Simulation summary

La2CuGe6 [Amm2], (100) surface, ending in CuGe4 over La2Ge2 | DFT-r2SCAN | vacuum work function 4.86 eV
rhombohedral Ba3Dy4O9 [R32], oxygen vacancy | DFT-HSE06 (remark: further charges may be stable; The perfect crystal gains by a distortion that a defect or a carrier set off in another calculation, so it is probably unstable at 0 K, and these numbers are for the undistorted form; 4f levels left out) | (+/2+) CTL above the VBM 3.00 eV | (+/2+) CTL below the CBM 1.72 eV | (0/+) CTL above the VBM 3.94 eV | (0/+) CTL below the CBM 0.77 eV
orthorhombic SrGaH5 [Pnma], (100) face, top layer 3 H, then Ga, 2 H, Sr, Sr, 2 H, Ga, H, 2 H and 3 H | DFT-r2SCAN | filled surface-state position with respect to the VB maximum 0.11 eV | direction-averaged surface stress (tensile positive) 0.4 N/m
Zn4SeS3 [P-43m], neutral Zn vacancy, Zn-rich | DFT-r2SCAN | defect formation enthalpy ΔHf 4.31 eV